DFT (PBE) gives beta-trigermanium tetranitride (uniaxial strain ∥ [1-100]: +0.75%) an effective mass of electrons of 0.21 mₑ.